r²SCAN with spin–orbit coupling gives YbAuBi in P6₃mc, #186 (remark: The undoped crystal's own electrons and holes change the coefficient by 10 μV/K or more up to 10²¹ per cm³ at 300 K, up to 10²¹ at 600 K and up to 10²¹ at 900 K, and the second set's often at heavier doping and lower temperature too. Those values, of which some even have their sign reversed, hang on the overlap, and on giving electrons and holes the same relaxation time. r2SCAN can close a real gap) an undoped conductivity σ divided by scattering time τ at room temperature of 41 ×10¹⁸ per Ω m s, an undoped conductivity σ divided by scattering time τ at 600 K of 71 ×10¹⁸ per Ω m s and an undoped conductivity σ divided by scattering time τ at 900 K of 110 ×10¹⁸ per Ω m s.

r²SCAN predicts that SrP₃ in C2/m, #12 (remark: without LO-TO splitting) has a highest phonon wavenumber at q = 0 (without LO–TO splitting) of 459 cm⁻¹.

r²SCAN+U gives FeB4O7 in P21/m a specific heat at constant volume at 298 K of 0.716 J/g·K.

r²SCAN gives Ca3SeO6 in R-3 a shortest Se–O distance of 1.81 Å and a shortest Ca–O distance of 2.29 Å.